{"formula": "tetragonal La2Au4Al3Si", "sg": "P-4m2", "case": "neutral Si_{Au} (site 1 of 3), periodic cell with 30 atoms", "xc": "OFR2", "density of states within about 0.4 eV of the Fermi level [states/eV per atom]": 0.435}
{"formula": "monoclinic Rh2In5", "sg": "C2/m", "case": "neutral Va_{In} (12-fold site), periodic cell with 28 atoms", "xc": "r2SCAN meta-GGA", "mean outward shift of the defect site's first shell of neighbours [Å]": -0.101, "largest shift of a host atom [Å]": 0.659}
{"formula": "monoclinic Mo3Co2PtAl2", "sg": "Pm", "case": "neutral Al_{Pt}, periodic cell with 32 atoms", "xc": "r2SCAN meta-GGA", "remark": "doubtful: the cell isn't fully relaxed", "density of states within about 0.4 eV of the Fermi level [states/eV per atom]": 0.705, "spin polarisation near the Fermi level [%]": -18.89, "net spin moment of the cell [μB]": 14.43, "largest spin moment on one atom [μB]": 1.879}
{"formula": "Sr2InAs2", "sg": "Cc", "case": "neutral As-on-In antisite, 30-atom cell", "xc": "r2SCAN meta-GGA", "density of states within about 0.4 eV of the Fermi level [states/eV per atom]": 0.145}
{"formula": "monoclinic Hf7TiSn4", "sg": "C2/m", "xc": "PET-OMAD-S (machine-learned potential)", "shear modulus (Hill average) [GPa]": 50.19, "Young's modulus (Hill average) [GPa]": 131.6, "highest zone-centre vibration of the computed cell [cm⁻¹]": 203.0, "energy of mixing from Ti2Sn and Hf2Sn in the P63/mmc structure [meV/atom]": 19.61, "Poisson's ratio (Hill average)": 0.311, "longitudinal speed of sound in a polycrystal [km/s]": 3.918}
{"formula": "PtNiAl2", "sg": "Fm-3m", "case": "(110) surface, 8.4 Å film", "xc": "r2SCAN meta-GGA", "surface energy [J/m2]": 1.4}
{"formula": "cubic Ba3CaO4", "sg": "Pm-3m", "xc": "r2SCAN meta-GGA", "remark": "doubtful: two programs disagree under PBEsol", "mean electron mass [m_e]": 0.53}
{"formula": "trigonal Cd2ZnSSe2", "sg": "P3m1", "case": "(11-20) surface, d_slab = 10.3 Å", "xc": "Stillinger-Weber (force field)", "surface energy [J/m2]": 0.9}
{"formula": "cubic Li2O", "sg": "Fm-3m", "case": "Cd_{Li}, doped with 3.85% cadmium", "xc": "revM11", "remark": "doubtful: the cells may differ in a second way, such as a distortion that only some of them made, so their differences needn't come from the stated change", "calculated widest gap near the Fermi level [eV]": 6.033, "calculated gap between filled and empty levels [eV]": 6.033, "experiment": "undoped Li2O (Fm-3m): band gap = 8.0 eV (single crystal)"}
{"formula": "Hf2ZrS4Se2", "case": "neutral Va_{Zr} in a sheet, periodic cell with 36 atoms", "xc": "DFT (PBEsol)", "remark": "doubtful: the moment doesn't fit the electron count, so bands are partly filled on this k-mesh", "calculated widest gap near the Fermi level [eV]": 0.882, "calculated gap between filled and empty levels [eV]": 0.000}
{"formula": "hexagonal CaBi", "sg": "P63/mmc", "case": "(10-10) surface, d_slab = 16.8 Å", "xc": "HSE06 hybrid DFT", "remark": "doubtful: it includes the strain energy of another functional's geometry", "surface energy [J/m2]": 0.5}
{"formula": "orthorhombic Sr4Cu2O4BrClI2", "sg": "Amm2", "xc": "HSE06 hybrid DFT", "remark": "doubtful: it includes the strain energy of another functional's geometry", "energy of formation [eV/atom]": -2.0}